Calculated properties

[PBEsol] calcium tin sulfide Ca2SnS4 (Pbam), (100) slab, 10.6 Å thick layer: ionization energy = 5.41 eV
[r²SCAN] BiO8SbY2 (Cmmm), (010) slab, 3.6 Å thick layer: ionization energy = 6.23 eV